DFT results

According to PBEsol+U, rhombohedral sodium zinc arsenide Na<sub>4</sub>ZnAs<sub>2</sub> (R-3m) has a calculated band gap of 0.5 eV.
At the r2SCAN0 level, rhombohedral magnesium tin selenide MgSnSe<sub>2</sub> (R-3m) shows a calculated band gap of 1.4 eV.
At the hybrid DFT (HSE06) level, Pb6S5Te (C2/m) shows a calculated band gap of 0.9 eV.
At the HSE06+D3(BJ) level, InAsS3 (C2/m) shows a calculated band gap of 1.6 eV.
According to r2SCAN+SOC, rhombohedral Mo-Ru-Ir-Al compound Mo<sub>2</sub>Ru<sub>4</sub>IrAl (R-3m) has a calculated band gap of 0.0 eV.
At the hybrid DFT (HSE06) level, cubic magnesium beryllium selenide MgBe<sub>3</sub>Se<sub>4</sub> (P-43m) shows a calculated band gap of 3.7 eV.
According to rSCAN, Al6P5As (P-4m2) (+1.6% uniaxial strain along [001]) has a calculated band gap of 1.7 eV.
According to HISS, CoGa2Se4 (I-42m) (+1.5% biaxial strain in the (001) plane) has a calculated band gap of 2.7 eV.